Simulation summary

4H-SiC (P63mc), interstitial C, net spin 1 μB at charge -1 and 0 μB at charge -2; HISS (remark: such barriers missed their lab check, and real ones can be far lower); classical barrier for electron capture at charge state -1 (configuration-coordinate diagram) 0.00 eV; Marcus activation energy for electron capture by the defect in charge state -1 0.00 eV
Si-I, complex of a Te substitutional and a Si vacancy, net spin moment: 1 μB for charge -1, 0 μB for charge -2; HSE06 (remark: it has rearranged away from the named sites; one vibration describes it poorly; such barriers missed their lab check, and real ones can be far lower); classical barrier for electron capture at charge state -1 (configuration-coordinate diagram) 0.07 eV; Marcus activation energy for electron capture by the defect in charge state -1 0.04 eV
cubic BAs (#216), missing B atom, net spin moment: 3 μB for charge 0, 2 μB for charge -1; r2SCAN (remark: the spin is unsure; from an extrapolated curve; such barriers missed their lab check, and real ones can be far lower); classical barrier for hole capture at charge state -1 (configuration-coordinate diagram) 0.24 eV
beta-Ga2O3, interstitial N atom, total magnetic moment 1 μB for q = +2 and 2 μB for q = +1, metastable configuration at q = +2; HISS (remark: such barriers missed their lab check, and real ones can be far lower); classical barrier for electron capture at charge state +2 (configuration-coordinate diagram) 0.58 eV; Marcus activation energy for electron capture by the defect in charge state +2 0.35 eV
α-Al2O3, Fe-for-Al substitution, total magnetic moment 4 μB for q = +1 and 5 μB for q = 0, metastable configuration at q = +1; DD-r2SCAN (remark: from an extrapolated curve; such barriers missed their lab check, and real ones can be far lower); classical barrier for hole capture at charge state 0 (configuration-coordinate diagram) 0.03 eV
monoclinic ZrO2, Ru-for-Zr substitution, net spin moment: 1 μB for charge -1, 0 μB for charge -2; DD-r2SCAN (remark: such barriers missed their lab check, and real ones can be far lower); classical barrier for electron capture at charge state -1 (configuration-coordinate diagram) 0.17 eV; Marcus activation energy for electron capture by the defect in charge state -1 0.12 eV
m-HfO2, Pd-for-Hf substitution, total magnetic moment 1 μB for q = -1 and 0 μB for q = -2, metastable configuration at q = -1; HSE06 (remark: the carrier changes its orbital on the way; from an extrapolated curve; such barriers missed their lab check, and real ones can be far lower); classical barrier for electron capture at charge state -1 (configuration-coordinate diagram) 0.63 eV
hafnon (HfSiO4), missing O atom, net spin moment: 1 μB for charge +1, 0 μB for charge 0; HISS (remark: one charge is never the lowest (negative U); such barriers missed their lab check, and real ones can be far lower); classical barrier for electron capture at charge state +1 (configuration-coordinate diagram) 1.57 eV; Marcus activation energy for electron capture by the defect in charge state +1 1.31 eV; classical barrier for hole capture at charge state 0 (configuration-coordinate diagram) 0.90 eV; Marcus hole-capture barrier, q = 0 0.81 eV